[TASK on r²SCAN geometries] InGaZnO4 (R3m) with Ti on 25% of the Zn sites (3.1×10²¹ cm⁻³), crystal with Ga and Zn in separate layers, periodic array of neutral dopants, at the undoped r2SCAN lattice, site symmetry m, no spin-orbit coupling (remark: not checked against measurements; another form is close in energy, and other methods may prefer it; dopant states pin the Fermi level, so the carrier count is an estimate; the valence band edge is ill-defined): mean energy of the second-lowest majority-spin Ti d level in the conduction band (above the valence band edge) = 4.43 eV, bottom of the second-lowest majority-spin Ti d level in the conduction band (above the valence band edge) = 4.19 eV, top of the second-lowest majority-spin Ti d level in the conduction band (above the valence band edge) = 4.50 eV, filling of the second-lowest majority-spin Ti d level in the conduction band = 13 %, share on Ti of the second-lowest majority-spin Ti d level in the conduction band = 81 %